Computed values

LAK on r2SCAN geometries gives an In atom (bonded to 5 O; 2.66 Å from the defect) at interstitial H (charge +1; as a hydroxyl; nearest metals In at 2.6 Å, In at 2.6 Å, In at 2.6 Å, In at 2.7 Å and In at 2.8 Å) in non-crystalline In$_2$O$_3$ (remark: such values missed their lab check, which had only other elements; a learned potential made the glass; the sign means little, as η is near 1) a quadrupole coupling C_Q of ¹¹⁵In of 217 MHz.

r2SCAN meta-GGA gives an In atom (bonded to 6 O; 2.63 Å from the defect) at interstitial H (charge +1; as a hydroxyl; nearest metals Ga at 2.3 Å, In at 2.4 Å, In at 2.6 Å, Ga at 2.7 Å and In at 2.9 Å) in amorphous In-Ga oxide (In:Ga = 1:2) (remark: such values missed their lab check, which had only other elements; a learned potential made the glass) a quadrupole coupling C_Q of ¹¹⁵In of -142 MHz and a field-gradient asymmetry η of 0.81.

r2SCAN meta-GGA predicts that an In atom (neighbours O at 2.07, 2.19, 2.24, 2.29, 2.48 and 2.63 Å; H at 1.91 Å; nearest metal Ga at 3.20 Å; 1.91 Å from the defect) at an O vacancy holding one H (charge +1; as H on metal; the missing O was bonded to 3 In and 1 Ga; nearest metals In at 2.3 Å, In at 2.4 Å, Ga at 2.4 Å, In at 2.5 Å and Ga at 2.8 Å) in amorphous In-Ga-Zn oxide (In:Ga:Zn = 2:3:1) (remark: such values missed their lab check, which had only other elements; a learned potential made the glass; the sign means little, as η is near 1) has a quadrupole coupling C_Q of ¹¹⁵In of -208 MHz and a field-gradient asymmetry η of 0.93.

r2SCAN meta-GGA predicts that an In atom (bonded to 6 O; 2.82 Å from the defect) at interstitial H (charge -1; as a hydroxyl; nearest metals Ga at 2.4 Å, Ga at 2.7 Å, In at 2.8 Å, In at 3.0 Å and Ga at 3.1 Å) in a-In–Ga–Zn–O with cation ratio In:Ga:Zn = 1:4:1 (remark: such values missed their lab check, which had only other elements; a learned potential made the glass; metals trap two of the electrons, and in HSE06 such forms are almost never as stable as charge +1) has a quadrupole coupling C_Q of ¹¹⁵In of 303 MHz and a field-gradient asymmetry η of 0.34.

r2SCAN meta-GGA predicts that an In atom (bonded to 6 O; 3.78 Å from the defect) at an O vacancy holding one H (charge -1; as H on metal; the missing O was bonded to 2 In and 2 Zn; nearest metals Zn at 1.9 Å, In at 2.1 Å, Zn at 2.4 Å, In at 2.5 Å and Zn at 2.9 Å) in amorphous In-Zn oxide (In:Zn = 1:2) (remark: such values missed their lab check, which had only other elements; a learned potential made the glass; it may ionize in a larger cell; metals trap two of the electrons, and in HSE06 such forms are almost never as stable as charge +1; includes a lasting rearrangement of the glass; the sign means little, as η is near 1) has a quadrupole coupling C_Q of ¹¹⁵In of 101 MHz and a field-gradient asymmetry η of 0.93.

LAK on r2SCAN geometries predicts that an In atom (bonded to 5 O; 3.78 Å from the defect) at an O vacancy (charge 0; the missing O was bonded to 4 In; nearest metals In at 1.5 Å, In at 1.9 Å, In at 2.4 Å, In at 2.6 Å and In at 3.7 Å) in a-In–Ga–Zn–O with cation ratio In:Ga:Zn = 10:1:1 (remark: such values missed their lab check, which had only other elements; a learned potential made the glass; includes a lasting rearrangement of the glass) has a quadrupole coupling C_Q of ¹¹⁵In of 150 MHz.

r2SCAN meta-GGA gives an In atom (bonded to 6 O; 3.75 Å from the defect) at an O vacancy (charge +2; the missing O was bonded to 3 In; nearest metals In at 2.3 Å, In at 2.7 Å, In at 2.8 Å, Zn at 2.9 Å and Zn at 3.0 Å) in amorphous In-Zn oxide (In:Zn = 2:1) (remark: such values missed their lab check, which had only other elements; a learned potential made the glass; includes a lasting rearrangement of the glass) a quadrupole coupling C_Q of ¹¹⁵In of 155 MHz and a field-gradient asymmetry η of 0.78.

r2SCAN meta-GGA predicts that an In atom (bonded to 6 O; 2.37 Å from the defect) at an O vacancy (charge +2; the missing O was bonded to 2 In and 1 Zn; nearest metals In at 1.7 Å, In at 2.4 Å, Zn at 2.8 Å, Ga at 3.1 Å and Zn at 3.5 Å) in a-In–Ga–Zn–O with cation ratio In:Ga:Zn = 2:1:2 (remark: such values missed their lab check, which had only other elements; a learned potential made the glass) has a quadrupole coupling C_Q of ¹¹⁵In of -217 MHz and a field-gradient asymmetry η of 0.75.

LAK on r2SCAN geometries gives an In atom (bonded to 6 O; 2.66 Å from the defect) at interstitial H (charge -1; as a hydroxyl; nearest metals Ga at 2.5 Å, In at 2.7 Å, Ga at 2.7 Å, Ga at 2.9 Å and Ga at 2.9 Å) in amorphous In-Ga oxide (In:Ga = 1:5) (remark: such values missed their lab check, which had only other elements; a learned potential made the glass; metals trap two of the electrons, and in HSE06 such forms are almost never as stable as charge +1) a quadrupole coupling C_Q of ¹¹⁵In of -265 MHz.

LAK on r2SCAN geometries gives an In atom (bonded to 6 O; to 5 O without the defect; 3.15 Å from the defect) at interstitial H (charge -1; as a hydroxyl; nearest metals Zn at 2.3 Å, In at 2.4 Å, In at 2.5 Å, In at 3.0 Å and In at 3.2 Å) in a-In–Ga–Zn–O with cation ratio In:Ga:Zn = 3:1:1 (remark: such values missed their lab check, which had only other elements; a learned potential made the glass; it may ionize in a larger cell; metals trap two of the electrons, and in HSE06 such forms are almost never as stable as charge +1; the sign means little, as η is near 1) a quadrupole coupling C_Q of ¹¹⁵In of 311 MHz.

r2SCAN meta-GGA gives an In atom (bonded to 3 O and 1 H; to 4 O without the defect; 1.88 Å from the defect) at an O vacancy holding one H (charge +1; as H on metal; the missing O was bonded to 2 In and 2 Zn; nearest metals Zn at 2.0 Å, In at 2.1 Å, In at 2.4 Å, Zn at 2.5 Å and Zn at 3.5 Å) in amorphous In-Ga-Zn oxide (In:Ga:Zn = 2:1:3) (remark: such values missed their lab check, which had only other elements; a learned potential made the glass) a quadrupole coupling C_Q of ¹¹⁵In of 238 MHz and a field-gradient asymmetry η of 0.49.

LAK on r2SCAN geometries gives an In atom (with a share of the trapped electrons; neighbours O at 2.12, 2.22, 2.29 and 2.38 Å; nearest metal Zn at 2.84 Å; 1.95 Å from the defect) at an O vacancy with one H 3.6 Å away (charge -1; as H on metal; the missing O was bonded to 1 In and 3 Zn; the metals nearest to the vacant site are In at 2.0 Å, Zn at 2.1 Å, In at 2.4 Å, In at 2.6 Å and Zn at 3.1 Å) in amorphous In-Zn-O with In:Zn = 1:1 (remark: such values missed their lab check, which had only other elements; a learned potential made the glass; it may ionize in a larger cell; metals trap two of the electrons, and in HSE06 such forms are almost never as stable as charge +1) a quadrupole coupling C_Q of ¹¹⁵In of -242 MHz and a field-gradient asymmetry η of 0.43.

LAK on r2SCAN geometries predicts that an In atom (with a share of the trapped electrons; neighbours O at 2.10, 2.21, 2.22 and 2.64 Å; nearest metal Zn at 2.60 Å; 1.75 Å from the defect) at an O vacancy with one H 3.1 Å away (charge -1; as H on metal; the missing O was bonded to 2 Ga and 1 Zn; the metals nearest to the vacant site are In at 1.8 Å, Zn at 2.1 Å, Ga at 2.7 Å, In at 3.0 Å and Ga at 3.1 Å) in a-In–Ga–Zn–O with cation ratio In:Ga:Zn = 1:1:2 (remark: such values missed their lab check, which had only other elements; a learned potential made the glass; it may ionize in a larger cell; metals trap two of the electrons, and in HSE06 such forms are almost never as stable as charge +1; the sign means little, as η is near 1) has a quadrupole coupling C_Q of ¹¹⁵In of -314 MHz and a field-gradient asymmetry η of 0.93.

LAK on r2SCAN geometries predicts that an In atom (bonded to 6 O; 2.71 Å from the defect) at interstitial H (charge -1; as a hydroxyl; nearest metals Zn at 2.5 Å, In at 2.6 Å, In at 2.7 Å, In at 2.7 Å and In at 2.7 Å) in amorphous InGaZnO4 (cooled at 3 K/ps) (remark: such values missed their lab check, which had only other elements; a learned potential made the glass; metals trap two of the electrons, and in HSE06 such forms are almost never as stable as charge +1; includes a lasting rearrangement of the glass) has a quadrupole coupling C_Q of ¹¹⁵In of -232 MHz.

HSE06 on r2SCAN geometries gives an In atom (bonded to 6 O; 3.74 Å from the defect) at an O vacancy (charge +2; the missing O was bonded to 1 In and 3 Zn; nearest metals Zn at 2.2 Å, In at 2.3 Å, Zn at 2.3 Å, Zn at 2.9 Å and Zn at 3.7 Å) in amorphous In-Ga-Zn oxide (In:Ga:Zn = 5:1:6) (remark: such values missed their lab check, which had only other elements; a learned potential made the glass; includes a lasting rearrangement of the glass; the sign means little, as η is near 1) a quadrupole coupling C_Q of ¹¹⁵In of 156 MHz.

HSE06 on r2SCAN geometries gives an In atom (bonded to 5 O and 1 H; to 6 O without the defect; 2.19 Å from the defect) at an O vacancy holding one H (charge -1; as H on metal; the missing O was bonded to 2 In and 1 Ga; nearest metals Ga at 1.9 Å, In at 2.3 Å, In at 2.3 Å, In at 3.3 Å and In at 3.5 Å) in amorphous In-Ga-Zn oxide (In:Ga:Zn = 3:2:1) (remark: such values missed their lab check, which had only other elements; a learned potential made the glass; it may ionize in a larger cell; metals trap two of the electrons, and in HSE06 such forms are almost never as stable as charge +1) a quadrupole coupling C_Q of ¹¹⁵In of 177 MHz.

LAK on r2SCAN geometries predicts that an In atom (bonded to 5 O at 2.06 to 2.20 Å) in amorphous In-Zn-O with In:Zn = 5:1 (defect-free, quenched sample 7) (remark: such values missed their lab check, which had only other elements; a learned potential made the glass; the sign means little, as η is near 1) has a quadrupole coupling C_Q of ¹¹⁵In of -68 MHz.

LAK on r2SCAN geometries gives an In atom (bonded to 6 O; 2.81 Å from the defect) at interstitial H (charge -1; as a hydroxyl; nearest metals In at 2.4 Å, Ga at 2.6 Å, In at 2.6 Å, In at 2.7 Å and In at 2.8 Å) in amorphous In-Ga-O with In:Ga = 3:1 (remark: such values missed their lab check, which had only other elements; a learned potential made the glass; it may ionize in a larger cell; metals trap two of the electrons, and in HSE06 such forms are almost never as stable as charge +1) a quadrupole coupling C_Q of ¹¹⁵In of 101 MHz.

r2SCAN meta-GGA gives an In atom (bonded to 6 O; 3.66 Å from the defect) at an O vacancy (charge 0; the missing O was bonded to 2 In, 1 Ga and 1 Zn; nearest metals Ga at 2.2 Å, Zn at 2.2 Å, In at 2.3 Å, In at 2.6 Å and In at 3.0 Å) in a-In–Ga–Zn–O with cation ratio In:Ga:Zn = 2:1:1 (remark: such values missed their lab check, which had only other elements; a learned potential made the glass; includes a lasting rearrangement of the glass) a quadrupole coupling C_Q of ¹¹⁵In of 198 MHz and a field-gradient asymmetry η of 0.06.

r2SCAN meta-GGA gives an In atom (bonded to 6 O; to 5 O without the defect; 2.63 Å from the defect) at interstitial H (charge -1; as a hydroxyl; nearest metals Zn at 2.3 Å, Zn at 2.3 Å, Zn at 2.6 Å, In at 2.6 Å and In at 2.6 Å) in amorphous In-Zn-O with In:Zn = 1:5 (remark: such values missed their lab check, which had only other elements; a learned potential made the glass; metals trap two of the electrons, and in HSE06 such forms are almost never as stable as charge +1) a quadrupole coupling C_Q of ¹¹⁵In of 120 MHz and a field-gradient asymmetry η of 0.66.

LAK on r2SCAN geometries gives an In atom (bonded to 5 O; 2.46 Å from the defect) at interstitial H (charge -1; as H on metal; nearest metals In at 1.8 Å, In at 2.2 Å, In at 2.5 Å, Ga at 3.0 Å and Ga at 3.2 Å) in amorphous In-Ga-O with In:Ga = 1:1 (remark: such values missed their lab check, which had only other elements; a learned potential made the glass; usually not the lowest form at this charge) a quadrupole coupling C_Q of ¹¹⁵In of -249 MHz.

HSE06 on r2SCAN geometries predicts that an In atom (bonded to 6 O; 2.91 Å from the defect) at interstitial H (charge +1; as a hydroxyl; nearest metals Zn at 2.4 Å, Zn at 2.4 Å, Zn at 2.4 Å, Zn at 2.6 Å and In at 2.7 Å) in a-In–Ga–Zn–O with cation ratio In:Ga:Zn = 1:1:4 (remark: such values missed their lab check, which had only other elements; a learned potential made the glass; includes a lasting rearrangement of the glass) has a quadrupole coupling C_Q of ¹¹⁵In of 367 MHz.

HSE06 on r2SCAN geometries predicts that an In atom (bonded to 5 O; to 6 O without the defect; 2.60 Å from the defect) at interstitial H (charge +1; as a hydroxyl; nearest metals Ga at 2.6 Å, In at 2.6 Å, In at 2.8 Å, In at 3.0 Å and In at 3.3 Å) in a-In–Ga–Zn–O with cation ratio In:Ga:Zn = 4:1:1 (remark: such values missed their lab check, which had only other elements; a learned potential made the glass; the structure isn't a minimum in HSE06; includes a lasting rearrangement of the glass) has a quadrupole coupling C_Q of ¹¹⁵In of -134 MHz.

LAK on r2SCAN geometries gives an In atom (bonded to 6 O; 2.63 Å from the defect) at interstitial H (charge -1; as a hydroxyl; nearest metals In at 2.6 Å, In at 2.6 Å, Ga at 2.7 Å, Ga at 2.8 Å and Ga at 3.0 Å) in a-In–Ga–Zn–O with cation ratio In:Ga:Zn = 1:2:1 (remark: such values missed their lab check, which had only other elements; a learned potential made the glass; metals trap two of the electrons, and in HSE06 such forms are almost never as stable as charge +1; includes a lasting rearrangement of the glass) a quadrupole coupling C_Q of ¹¹⁵In of -161 MHz.

r2SCAN meta-GGA gives an In atom (neighbours O at 2.04, 2.11, 2.16, 2.16, 2.25 and 2.36 Å; nearest metal In at 3.29 Å; 2.29 Å from the defect) at interstitial H (charge +1; as a hydroxyl; nearest metals In at 2.3 Å, In at 2.5 Å, In at 2.8 Å, In at 2.8 Å and In at 2.8 Å) in amorphous In-Ga-O with In:Ga = 2:1 (remark: such values missed their lab check, which had only other elements; a learned potential made the glass; the sign means little, as η is near 1) a quadrupole coupling C_Q of ¹¹⁵In of 294 MHz and a field-gradient asymmetry η of 0.89.